Calculated properties

CuAl3 [C2/m], Sn substituting for Al (next to 8 Al and 4 Cu), 1 in 27
functional: PET-OMat-S (machine-learned potential)
ΔE$_{sub}$: 0.8 eV

CuPt-ordered GaAlAs$_{2}$ [R3m], (11$\bar{2}$0) surface plane, 6.0 Å thick
functional: GGA-PBE
EA: 4.9 eV

MgZnTe2 [P-4m2], Cd substituting for Zn, 1 in 8
functional: GGA-PBEsol
lattice parameter a: 4.422 Å
c-axis lattice parameter: 6.339 Å
average distance from the impurity site to the 4 nearest atoms: 2.811 Å
lattice volume change on a per-atom basis: 1.264 %

chalcopyrite CuGaSe$_{2}$, (110) surface plane, 4.0 Å thick
functional: HSE
EA: 3.4 eV
experimental value: CuGaSe2 (I-42d): electron affinity 4 eV

Cd$_{2}$SeTe [R3m], I on the Se site (I$_{Se}$), 1 of 7 replaced
functional: GGA-PBE
lattice parameter a: 4.598 Å
c-axis lattice parameter: 22.33 Å
average distance from the impurity site to the 4 nearest atoms: 3.129 Å
lattice volume change on a per-atom basis: 3.520 %

TiTa2 [P-3m1], (0001) surface, 5.7 Å film
functional: GGA-PBE
vacuum work function: 3.8 eV

InGa$_{2}$N$_{3}$ (indium gallium nitride) [P6$_{3}$mc], neutral vacancy on the Ga sublattice (V$_{Ga}$) (site 1 of 2), 36 atoms/cell
functional: GGA-PBE
remark: doubtful: the moment doesn't fit the electron count, so bands are partly filled on this k-mesh
net spin magnetization integrated over the cell: 2.558 μB
largest atomic spin magnetic moment: 0.263 μB

W$_{4}$Ge$_{3}$Si$_{5}$ [Cm], Zr on the W site (Zr$_{W}$) (site 2 of 4), 1 of 12 replaced
functional: optB88-vdW
electronic density of states near the Fermi level (within about 0.4 eV): 0.223 states/eV per atom